DFT results

Ba4ZrN4 [P-1]; hybrid DFT (HSE06); volume: 22.5 Å³ per atom
Ba2ThO4 [Pbca]; DFT (r2SCAN); mean surface energy of the equilibrium shape: 0.70 J/m²; share of the equilibrium shape on its main form of face: 36 %; flatness of the equilibrium shape: 1.145; elongation of the equilibrium shape: 1.05; sphericity of the equilibrium shape: 0.88; formation energy of a 5 nm particle: -3.252 eV per atom
monoclinic Bi₃TeS₆ [P2₁/m], (100) surface plane; DFT (LDA); surface energy: 0.42 J/m²
monoclinic Na₂AgF₄ [P2₁/c]; hybrid DFT (HSE06); calculated least direct gap: 3.14 eV